Simulation summary

Q: What does r2SCAN give for Sr<sub>13</sub>Ca<sub>2</sub> (P-1, No. 2)?
A: The net magnetic moment μ is 0.0 μ_B/atom.